Computed values

manganese silicide (MnSi2) (Fddd, orthorhombic); r²SCAN+rVV10; density: 5.32 g cm⁻³; energy of cohesion: 4.52 eV atom⁻¹; Fermi-level density of states: 0.142 per eV per atom [experiment: MnSi2 (tetragonal): density 5.24 g/cm³]